Calculated properties

- S5 Se1 Ti2 Zr1 in P3m1, no. 156: rVV10 energy of formation -1.5 eV per atom
- Co1 Rh1 Sc1 Si2 in I4̄m2, no. 119: GGA-PBEsol energy of formation -0.9 eV per atom
- Mg5 Ti3 in I4/mmm, no. 139: HSE (remark: doubtful: it includes the strain energy of another functional's geometry) energy of formation 0.3 eV per atom
- Cl6 Hg1 Pt1 in C2/m, no. 12: MACE-MPA-0+D3(BJ) (machine-learned potential) energy of formation -0.6 eV per atom
- Ni6 Sn1 Ta1 in P4/mmm, no. 123: MS0 (remark: doubtful: it includes the strain energy of another functional's geometry) energy of formation -0.3 eV per atom
- Mo1 Te6 Ti1 V1 in Cm, no. 8: optB86b-vdW (remark: doubtful: it includes the strain energy of another functional's geometry) energy of formation -0.4 eV per atom
- C2 Ta2 Ti1 V1 in Pm, no. 6: r²SCAN-L (remark: doubtful: it includes the strain energy of another functional's geometry) energy of formation -0.6 eV per atom
- Al2 B1 La1 Pt2 in P4/mmm, no. 123: GGA-PBEsol energy of formation -0.7 eV per atom
- TiTa2Cr in P4/mmm: SevenNet-l3i5 (machine-learned potential) energy of formation 0.0 eV per atom
- Ag3 Au1 Ni2 in P4/mmm, no. 123: MACE-MPA-0 (machine-learned potential) energy of formation 0.2 eV per atom
- As4 Cd1 Ge2 Mg1 in I4̄, no. 82: AM05 (remark: doubtful: it includes the strain energy of another functional's geometry) energy of formation -0.1 eV per atom
- zircon-type HfSiO₄: MS1 energy of formation -3.3 eV per atom [experimental value: formation enthalpy -2050.6 kJ/mol (hafnon (zircon structure), 298 K, drop solution calorimetry)]
- ZnAl2GeO6 in P-3m1: r²SCAN+D3(BJ) energy of formation -2.4 eV per atom
- Ga1 K1 O2 in Pna2₁, no. 33: r²SCAN+rVV10 energy of formation -2.1 eV per atom
- Ga2 Ge1 Zr1 in P4/mmm, no. 123: PET-MAD-S 1.6 (machine-learned potential) (remark: doubtful: it relaxed to a cell whose proportions differ from the given one's by over 8%) energy of formation -0.4 eV per atom
- As1 Li6 Sb1 in P4/mmm, no. 123, (1,1) superlattice: PET-OMAD-S (machine-learned potential) energy of formation -0.7 eV per atom
- Mg2YAg in F-43m: optB86b-vdW energy of formation -0.2 eV per atom
- Ag1 Cs3 Te1 in P6₃/m, no. 176: r²SCAN energy of formation -0.7 eV per atom
- Cd1 O2 Sr1 in R3̄m, no. 166: LDA energy of formation -2.2 eV per atom
- As1 Pd1 Rh1 in P4/nmm, no. 129: r²SCAN+SOC energy of formation -0.5 eV per atom
- C1 Ge2 Sn5 in Pmm2, no. 25: LDA energy of formation 0.4 eV per atom
- Ag1 As1 O4 Zn1 in I4̄, no. 82: r²SCAN energy of formation -1.2 eV per atom
- C1 In1 N1 Si1 in P3m1, no. 156: r²SCAN energy of formation -0.2 eV per atom
- Au3 Pd1 Zr2 in P4mm, no. 99: AM05 energy of formation -0.7 eV per atom
- Cd3 Hg2 Se1 Te4 in R3m, no. 160: HSE energy of formation -0.5 eV per atom
- Se1 Sn2 in P6₃/mmc, no. 194: r²SCAN energy of formation 0.0 eV per atom
- Cu1 Ga2 Li1 S4 in I4̄, no. 82: r²SCAN energy of formation -1.0 eV per atom
- Be2 Cd2 Hg1 Te5 in R3m, no. 160: GGA-PBEsol energy of formation -0.2 eV per atom
- Ca1 K1 Sb1 in P6₃/mmc, no. 194: mBEEF energy of formation -0.8 eV per atom
- In2 O5 Zn2 in R3m, no. 160: LDA energy of formation -1.6 eV per atom
- C1 Mg1 Ni1 Rh2 in P4/mmm, no. 123: HSE energy of formation -0.4 eV per atom
- Ag1 Ba2 O6 P1 in I4/m, no. 87: HSE energy of formation -1.8 eV per atom